DFT results

Calculations on the junction between AlN and GaN, strained to Al₀.₃₅Ga₀.₆₅N (0001) with HSE06 + SOC yield an electron barrier from the first layer into the second of -1.37 eV, a computed first layer's gap of 5.27 eV and a computed second layer's gap of 3.27 eV. Measurements on the interface of GaN with AlN find a conduction band offset of 2.05 eV (in size, (0001) face).

Calculations on Na₂Te (110) deposited on tetragonal BaTiO₃ (210), coincidence cell 2 with r²SCAN+rVV10 yield a work of separation of 0.806 J/m², a shortest distance across of 2.18 Å and an interface dipole of 0.582 eV.

Calculations on Sn (110) deposited on V₂B₃ (111) with r²SCAN+rVV10 yield a work of separation of 2.08 J/m², a shortest distance across of 2.41 Å and a contact potential of -0.274 eV.

With r²SCAN+rVV10, we obtain for TaSb₂ (201̄) deposited on TiN (100) a work of separation of 1.22 J/m², a shortest distance across of 2.84 Å and a contact potential of 2.03 eV.